First-principles data

Task: estimate the vdW-DF3-opt1 result for the (10-10) surface of AuNiBi2 (P-3m1) (3.8 Å film) (remark: doubtful: it includes the strain energy of another functional's geometry).
Answer: surface formation energy 0.6 J m⁻²

Q: What does r2SCAN+D3(BJ) give for the (010) surface of RbO2 (C2/c) (9.0 Å film)?
A: The surface formation energy is 0.4 J m⁻².

Task: estimate the DFT (PBEsol) result for the (010) face of monoclinic Pb<sub>3</sub>Sn<sub>2</sub>S<sub>2</sub>Te<sub>3</sub> (Cm) (8.7 Å film).
Answer: computed E<sub>g</sub>^dir 0.877 eV

Task: estimate the DFT (r2SCAN) result for the neutral N<sub>i</sub> defect in monoclinic HfPt<sub>7</sub> (C2/m) (32-atom cell).
Answer: density of states within about 0.4 eV of the Fermi energy 0.816 states/eV per atom

Task: estimate the DFT (PBEsol) result for the neutral P<sub>i</sub> defect in tetragonal BaRu<sub>2</sub>AsP (I4mm) (25-atom cell, from the pure elements).
Answer: energy of formation 0.7 eV

Q: What does DFT (r2SCAN) give for triclinic Au<sub>2</sub>GeBi<sub>2</sub> (P-1)?
A: The density of states within about 0.2 eV of the Fermi energy is 0.420 states/eV per atom.

Q: What does PBEsol+DMFT give for the (10-10) face of hexagonal VGaO<sub>3</sub> (P6<sub>3</sub>/mmc) (8.2 Å film)?
A: The largest screened d-shell local moment in the paramagnetic phase is 1.964 μ_B and the largest instantaneous d-shell moment m<sub>inst</sub> is 2.149 μ_B.

Q: What does mBEEF give for the Al<sub>Sn</sub> defect (site 2 of 2) in cubic SnF<sub>3</sub> (Fm-3m) (1 in 8) (remark: doubtful)?
A: The computed max. energy gap near E<sub>F</sub> is 1.373 eV.